## O13 V7 in No. 2, neutral vanadium monovacancy (v_V)
r2SCAN+U results
change of the net moment by a vacancy: -5 μB

## Ag1 O2 Pd1 in No. 10, neutral oxygen monovacancy (V_O)
r²SCAN results
change of the net moment by a vacancy: 0.00 μB

## BiPdTe in P213, neutral Bi vacancy
r²SCAN results
change of the net moment by a vacancy: 0.00 μB

## wurtz-stannite Ag2CdGeS4, neutral sulfur monovacancy (V_S)
r2SCAN+rVV10 results
change of the net moment by a vacancy: 0.00 μB

## Sc4GeTe4 in C2/m, neutral Te vacancy
r²SCAN results
change of the net moment by a vacancy: 0.00 μB

## diopside (CaMgSi2O6) in No. 15, neutral oxygen monovacancy (V_O)
r2SCAN+U results
change of the net moment by a vacancy: 0.00 μB

## LaPdIn5 in P4/mmm, neutral In vacancy
GGA-PBEsol results
change of the net moment by a vacancy: 0.00 μB

## antifluorite Mg2Ge in Fm-3m, neutral Mg vacancy
r²SCAN results
change of the net moment by a vacancy: 0.00 μB

## Ba1 Cu1 S3 in No. 14, neutral copper monovacancy (V_Cu)
r²SCAN results
change of the net moment by a vacancy: 0.00 μB

## Bi1 Cu1 S2 in No. 62, neutral sulfur monovacancy (V_S)
r2SCAN+rVV10 results
change of the net moment by a vacancy: 0.00 μB

## Hf1 Rh2 Sc1 in No. 225, neutral rhodium monovacancy (V_Rh)
r²SCAN results
change of the net moment by a vacancy: 0.00 μB

## Zn2SiSe4 in I-4, neutral Se vacancy
HSE results
change of the net moment by a vacancy: 0.00 μB